When an H atom (of a hydroxyl; nearest O at 0.966 and 2.39 Å; its O has Zn at 2.00 Å (which has 3 O), In at 2.20 Å (5 O), In at 2.36 Å (6 O)) at interstitial H (charge -1; as a hydroxyl; nearest metals Zn at 2.4 Å, In at 2.7 Å, In at 2.8 Å, Zn at 2.9 Å and In at 2.9 Å) in low-density amorphous InGaZnO4 (4.75 g/cm³) is calculated with HSE06 on r2SCAN geometries (remark: such values missed their lab check, which had only other elements; a learned potential made the glass; metals trap two of the electrons, and in HSE06 such forms are almost never as stable as charge +1; includes a lasting rearrangement of the glass), the quadrupole coupling C_Q of ²H is 0.306 MHz and the field-gradient asymmetry η is 0.02.